an As dangling bond (backed by two Ga) with added F near the interface of Al2O3 on As-terminated GaAs(001) (0.7 Å into the GaAs from interface 1, the upper As-terminated (001) face of GaAs against Al2O3) was studied in DFT (r2SCAN) (remark: one site in one model; the site was built around H, so may be tight; a lower structure may be missing; the passivant doesn't stay bonded at the defect; the defect moves or rebonds away from this site; not checked against measurements), where its passivation reaction energy (negative if exothermic) exchanging atoms with F2 molecules (Fermi level at mid-gap of GaAs) equals -4.85 eV and its passivation reaction energy (negative if exothermic) from HF, releasing 1/2 H2 (Fermi level at mid-gap of GaAs) equals -2.03 eV. Within HISS, O vacancy with 2 added F atoms near the monoclinic HfO2(001)/amorphous SiO2 interface (5.9 Å into the monoclinic HfO2 from interface 1) (remark: one site in one model; its depth differs with its charge; not checked against measurements) is found to have a passivation reaction energy (negative if exothermic) exchanging atoms with F2 molecules (Fermi level at mid-gap of monoclinic HfO2) of -8.13 eV and a passivation reaction energy (negative if exothermic) from 2 HF, releasing H2 (Fermi level at mid-gap of monoclinic HfO2) of -2.05 eV. a near-interface V_O–F complex for a-Al2O3 on SnO(001) (1.1 Å into the amorphous Al2O3 from interface 1) was studied in r2SCAN+rVV10 (remark: one site in one model; not checked against measurements), where its passivation reaction energy (negative if exothermic) exchanging atoms with F2 molecules (Fermi level at mid-gap of SnO) equals -6.04 eV and its passivation reaction energy (negative if exothermic) from HF, releasing 1/2 H2 (Fermi level at mid-gap of SnO) equals -3.23 eV. defect complex of an oxygen vacancy and an added fluorine atom near the a-ZrO2/a-Al2O3 heterointerface (0.1 Å into the amorphous Al2O3 from interface 1) was studied in HISS (remark: one site in one model; the defect moves or rebonds away from this site; a lower structure may be missing; includes a wider rearrangement of the stack; not checked against measurements), where its passivation reaction energy (negative if exothermic) exchanging atoms with F2 molecules (Fermi level at mid-gap of amorphous ZrO2) equals -2.92 eV and its passivation reaction energy (negative if exothermic) from HF, releasing 1/2 H2 (Fermi level at mid-gap of amorphous ZrO2) equals 0.12 eV. Within HISS, an O vacancy with added 2 F near the interface of Si4O5N2 on Si(001) (4.7 Å into the amorphous Si4O5N2 from interface 1) (remark: one site in one model; the defect moves or rebonds away from this site; its rebonding leaves an atom further out short of a bond; its depth differs with its charge; not checked against measurements) is found to have a passivation reaction energy (negative if exothermic) exchanging atoms with F2 molecules (Fermi level at mid-gap of Si) of -11.70 eV and a passivation reaction energy (negative if exothermic) from 2 HF, releasing H2 (Fermi level at mid-gap of Si) of -5.62 eV. an N dangling bond (backed by two Si) with added F near the interface of Si3N4 on Si(001) (4.4 Å into the amorphous Si3N4 from interface 1) was studied in HISS (remark: one site in one model; the site was built around H, so may be tight; a lower structure may be missing; not checked against measurements), where its passivation reaction energy (negative if exothermic) exchanging atoms with F2 molecules (Fermi level at mid-gap of Si) equals -0.98 eV and its passivation reaction energy (negative if exothermic) from HF, releasing 1/2 H2 (Fermi level at mid-gap of Si) equals 2.06 eV.